With DFT-PBEsol, we obtain for Ni substituting for Ir in RuIrSi2 in P4/mmm (1 in 8) a DOS within ~0.4 eV of E$_{F}$ of 0.573 states/eV per atom.
With revTPSS, we obtain for Sb replacing Te in MoReS$_{3}$Te in P3m1 (1/4 substitution) (remark: doubtful: it includes the strain energy of another functional's geometry) an energy of substitution of -0.3 eV.
Calculations on GaAlNAs in R3m with MACE-MPA-0 (machine-learned potential) yield an atomic volume of 17 Å³ per atom.
Calculations on a sheet of W2Se3S in Cm (1 layer) with DFT-r2SCAN (remark: doubtful) yield a VBM depth below vacuum of 5.2 eV.
With PET-OMAD-S (machine-learned potential), we obtain for CuAgIn$_{2}$Se$_{4}$ in I$\bar{4}$ a Voigt–Reuss–Hill shear modulus of 15.63 GPa, a Young's modulus E in the Hill approximation of 42.90 GPa, a mixing energy relative to CuInSe$_{2}$ and AgInSe$_{2}$ in the I$\bar{4}$2d structure of 3.857 meV per atom, a VRH Poisson's ratio of 0.372, an isotropic aggregate V$_{P}$ of 3.639 km s⁻¹ and a speed of sound (shear waves, polycrystal) of 1.641 km s⁻¹.
Calculations on InGaAl₂P₄ (indium gallium aluminum phosphide) in P-4m2 with DFT-PBE yield a unit-cell edge length a of 3.968 Å and a length of lattice vector c of 11.26 Å.
With RPBE, we obtain for InGaTe$_{2}$ in R$\bar{3}$m (remark: doubtful: it includes the strain energy of another functional's geometry) an enthalpy of formation of -0.2 eV/atom.
With DFT-PBEsol, we obtain for HfC in P6$_{3}$mc an atomic volume of 14 Å³ per atom.